Calculated properties

Crystal & Symmetry & System & Functional & Remark & Quadrupole coupling eQVzz/h of ⁹¹Zr [MHz] \\
\hline
monoclinic ZrO2 & P21/c & Cl on O's site next to Ta on Zr's site, charge -1, spin 1/2, on the O site with 3 Zr at a mean 2.09 Å, about C1 symmetry, nucleus: Zr with 7 O at 2.07 to 2.30 Å, 3.39 Å from the atom with the most spin & DD-PBE0 on HSE06 geometries & not checked against measurements; this charge is never the stable one & -23.5 \\
ZrHfO4 & Pc & Rh substituting for Hf (Rh(Hf)), polar orthorhombic phase, Hf and Zr in alternate (001) planes, charge 0, spin 1/2, about C1 symmetry, nucleus: Zr with 7 O at 2.08 to 2.30 Å, 3.65 Å from the atom with the most spin & r2SCAN on HSE06 geometries & not checked against measurements & 26.0 \\